diamond cubic Si, Sn_Si-Al_Si / HSE06 (remark: Al_Si–Sn_Si(0) may not be converged) / complex binding energy (positive if bound) for Fermi energy at the valence band edge: 0.17 eV / complex binding energy (positive if bound) for neutral pair from neutral constituents: 0.17 eV
Cu2ZnGeTe3S (Cm), V_S, in the growth that favours it most / r²SCAN+rVV10 with HSE06 band edges / energy of defect formation with the Fermi level at the gap centre: 1.50 eV
Ag2PSe3 (P212121), Se vacancy, site 4a at 0.24 0.2 0.79 / r²SCAN with HSE06 band edges / zero-phonon energy for hole capture at a centre of charge -2: 1.07 eV / lattice relaxation energy for hole capture by the -2 charge state: 0.35 eV / avg. phonon energy (h⁺ capture at q = -2): 12 meV / HR factor S, lower limit (h⁺ capture, charge state -2): 28.7 / classical barrier height Eb for nonradiative h⁺ capture at q = -2: 0.37 eV / luminescence band maximum for radiative capture of a hole by the defect with charge -2: 0.72 eV
niobium vanadium oxide (NbV2O7) (Pa-3) / r²SCAN+U / magnetic moment: 0.10 μB per atom